First-principles data

Calculations on KReO4 (space group I41/amd) with r2SCAN meta-GGA yield a density ρ of 4.15 g/cc and a cohesive energy of 5.32 eV per atom. As measured, KReO4 (tetragonal, I41/a) has a density of 4.68 g/cm³.

Calculations on orthorhombic ZrCuCsSe3 (space group Cmcm) with r2SCAN meta-GGA yield a density ρ of 5.37 g/cc, an energy above the convex hull of competing phases of -76 meV/atom and a cohesive energy of 4.32 eV per atom.

Calculations on KCd2InSn (space group P4/nmm) with r2SCAN meta-GGA yield a density ρ of 5.71 g/cc, a cohesive energy of 1.91 eV per atom and a DOS at EF of 0.41 per eV per atom.

Calculations on orthorhombic MnCuK2F6 (space group Cmc21) with r2SCAN+U yield a density ρ of 3.72 g/cc.

With r2SCAN meta-GGA, we obtain for orthorhombic CdLaCsTe3 (space group Cmcm) a density ρ of 5.17 g/cc, an energy above the convex hull of competing phases of -22 meV/atom and a cohesive energy of 3.47 eV per atom. Experimentally, it has a density of 5.404 g/cm³ (orthorhombic, calculated from X-ray cell).

With r2SCAN+rVV10, we obtain for hexagonal Ag3SrRa2Sb3 (space group P6322) a density ρ of 7.17 g/cc, an energy above the convex hull of competing phases of 20 meV/atom and a cohesive energy of 3.40 eV per atom.

Calculations on tetragonal MnW4B3 (space group I4/mcm) with r2SCAN meta-GGA yield a density ρ of 15.23 g/cc, an energy above the convex hull of competing phases of 5 meV/atom, a cohesive energy of 7.07 eV per atom and a DOS at EF of 0.40 per eV per atom.

With r2SCAN+U, we obtain for triclinic Re3MnLiO12 (space group P1) a density ρ of 4.09 g/cc and an energy above the convex hull of competing phases of 21 meV/atom.

With r2SCAN+U, we obtain for orthorhombic lithium cobalt phosphate (space group Cmcm) a density ρ of 3.89 g/cc and an energy above the convex hull of competing phases of -4 meV/atom.

With r2SCAN meta-GGA, we obtain for trigonal Al3Li2O5 (space group P-3m1) a density ρ of 3.45 g/cc, an energy above the convex hull of competing phases of 29 meV/atom, a cohesive energy of 5.72 eV per atom and a DOS at EF of 0.00 per eV per atom.

With r2SCAN meta-GGA, we obtain for rhombohedral magnesium thioaluminate (space group R-3m) a density ρ of 2.32 g/cc and a cohesive energy of 4.33 eV per atom.

Calculations on tetragonal Cu3ICl2 (space group I-4m2) with r2SCAN+rVV10 yield a density ρ of 5.04 g/cc, an energy above the convex hull of competing phases of 39 meV/atom and a cohesive energy of 3.17 eV per atom.